Q: What does DFT-r2SCAN give for Mg_{B} in c-BP (remark: this charge state isn't settled)?
A: The r_min(Mg–P), charge state q = +1 is 2.25 angstrom and the Mg dopant offset from the lattice site at q = +1 is 0.16 angstrom.

Q: What does DFT-r2SCAN give for Mg_{i} in zincblende GaP?
A: The r_min(Mg–P), charge state q = 0 is 2.41 angstrom.